DFT results

GaAlB4As6 in No. 8 by PET-OMat-S (machine-learned potential) → G_VRH 71.41 GPa, E_VRH 173.0 GPa, maximum zone-centre vibrational frequency of the computational cell 648.6 1/cm, mixing energy relative to GaAl5As6 and GaB5As6 in the Cm structure 57.13 meV atom⁻¹